Calculated properties

According to transition-state theory on r2SCAN+rVV10, the reaction O-H* + Hf(OtBu)4 → O-Hf(OtBu)3* + tBuOH (Hf(OtBu)4 = tetrakis(tert-butoxo)hafnium) on amorphous TiO2 with 4.1 OH per nm² (1.46 nm² cell, gas at 10 Pa) (remark: this method missed its lab check on sticking probabilities; an upper limit; no saddle was found; one patch of a glass that a learned potential made; the path is probably at a poor site) has a log10 of the reaction probability per collision (250 °C) of 0.0.

At the harmonic transition-state theory on rev-vdW-DF2 level, dissociation of surface-bound cyclo[C(CH2CH3)(SiH3)CHCHCHCH] into cyclo[C(CH2CH3)(SiH2)CHCHCHCH]* and H* on CoSi2(111) terminated by Si (remark: this method missed its lab check on barriers) shows a log10 of the forward rate constant in s⁻¹ (200 °C) of 6.6, a log10 of the forward rate constant in s⁻¹ (300 °C) of 7.1, a log10 of the forward rate constant in s⁻¹ (400 °C) of 7.5, a log10 of the backward rate constant in s⁻¹ (300 °C, per site at unit coverages) of -0.8 and a log10 of the reaction probability per collision from the gas (300 °C) of -5.3.

According to GGA-PBEsol, Nb2AlC MAX phase [P63/mmc] (remark: not checked against measurements) has a Fermi surface area summed over both spins of 23.1 Å⁻², a mean Fermi velocity of 5.70 ×10⁵ m/s and a density of states at the Fermi level of 0.440 states/(eV atom).

At the r2SCAN ΔSCF on r2SCAN+rVV10 geometries level, a Cl atom (in AlCl2; bonded to Al, and to Ru of the surface) of reacted AlCl3 (split into AlCl2 (on Ru) and Cl (on Al and Ru)) on clean (110) surface of RuAl (θ = 1.00 nm⁻²) (remark: not checked against measurements; other products may be lower) shows a core-level Cl 2p3/2 binding-energy shift (relative to Cl bonded to Al in gaseous AlCl3, after adding the adsorbate-free surface's work function) of -3.00 eV, an initial-state part of the Cl 2p3/2 shift (relative to Cl bonded to Al in gaseous AlCl3, after adding the adsorbate-free surface's work function) of -0.03 eV and a final-state (screening) part of the Cl 2p3/2 shift (relative to Cl bonded to Al in gaseous AlCl3, after adding the adsorbate-free surface's work function) of -2.97 eV.

According to GGA-PBEsol, Ge4Rh [P3121, #152] (r²SCAN geometry) has a mean Fermi velocity of 3.58 ×10⁵ m/s.

According to rev-vdW-DF2, Sn_6 adsorbed on F-covered α-cristobalite SiO2(101) (4.9 F/nm²) (minimum-energy configuration found, non-reacted with the surface) (remark: the same calculation in r2SCAN+rVV10 missed its lab check) has a binding energy per atom against isolated adatoms (positive if bound) of 2.47 eV, an energy to detach one atom as an isolated adatom of 3.34 eV, an energy to split into adsorbed clusters of 4 and 2 atoms of 3.91 eV and an energy to split into adsorbed clusters of 3 and 3 atoms of 4.40 eV.

At the ωB97M-V without VV10//ωB97X-D3(BJ) level, gaseous NbO(OH)3 (name: trihydroxooxoniobium) shows a dipole moment of 0.41 D.

At the unimolecular rate theory on ωB97M(2)//PBE0-D3(BJ) level, gaseous CH2CHCHCCCH2 (at 10 Pa with 100 Pa N2 as the bath gas) (remark: the same calculation in ωB97M-V missed its lab check on main-group rates; faster routes may be missing) shows a log10 of an upper bound on the total one-step unimolecular decomposition rate in s⁻¹ (100 °C) of -34.7, a log10 of an upper bound on the total one-step unimolecular decomposition rate in s⁻¹ (200 °C) of -23.8, a log10 of an upper bound on the total one-step unimolecular decomposition rate in s⁻¹ (300 °C) of -16.6, a log10 of an upper bound on the total one-step unimolecular decomposition rate in s⁻¹ (400 °C) of -11.5 and a temperature at which an upper bound on the total one-step unimolecular decomposition rate reaches 0.01 s⁻¹ of 720 °C.

At the HSE06 ΔSCF on r2SCAN geometries level, a P–P defect pair (P_Ge–P_Ge) in diamond-cubic Ge (at the measured lattice, charge 0, atom: Ge with 1 P at 2.33 Å and 3 Ge at 2.42 to 2.47 Å, 2.3 Å from the defect) (remark: such values missed their lab check; one k-point can split like atoms by about 0.3 eV) shows a core-level Ge 2p binding-energy shift (relative to the perfect crystal) of 0.16 eV.

At the rev-vdW-DF2//r2SCAN+rVV10 level, the reaction O-H* + MoO2Cl2 → O-MoOCl2(OH)* on OH-terminated amorphous InGaZnO4 (6.9 OH nm⁻²) (1.16 nm² supercell) (remark: r2SCAN+rVV10 missed its lab check on barriers; a lower path may exist; one patch of a glass that a learned potential made; the slab has a lower form) shows a transition-state energy (relative to the separated reactants) of -0.89 eV.

At the ωB97M-V//ωB97X-D3(BJ) level, gaseous ClOF (name: fluorooxochlorine) shows a change in the cation's energy on relaxing from the neutral's geometry of -0.19 eV and a change in the anion's energy on relaxing from the neutral's geometry of -2.46 eV.

According to r²SCAN, SiGe (F-43m) with Al replacing 0.926% of the Si atoms (2.2×10²⁰ cm⁻³) (neutral dopants arranged periodically in an ordered alloy, cell fixed to the undoped r2SCAN cell) (remark: not checked against measurements) has a change from spin-orbit coupling in the Fermi level's depth in the band (undoped host with as many holes in rigid bands) of 0.051 eV.